Simulation summary

formula; case; method; remark; lattice constant a [Å]; unit-cell parameter b [Å]; c lattice parameter [Å]
La–Ti co-doped polar o-phase HfO2 (Pca2_1) with La on 12.5% and Ti on 6.25% of cation sites, compensated by vacancies on 3.12% of O sites; zero stress, one Hf26La4Ti2O62 special quasirandom structure (SQS); HSE06; "not checked against measurements; the polar phase is strongly distorted"; 5.309; 5.123; 5.127